clean Ta(110), surface Ta atom (bonded to H and 10 Ta, and to C and Ga of the adsorbate; 0.1 Å above the adsorbate-free surface's top heavy atom) beside reacted GaMe3 (split into CH3Ga (on Ta) and 2 × CH3 (on Ta)), 0.81 nm⁻² coverage by r²SCAN+rVV10 (remark: other products may be lower) -> r(Ta-H) 2.14 Å, d_min(Ta–Ta) 2.81 Å, upper end of the Ta–Ta bond-length range 3.36 Å, Ta–C bond length to the adsorbate 2.45 Å, Ta–Ga bond length to the adsorbate 2.77 Å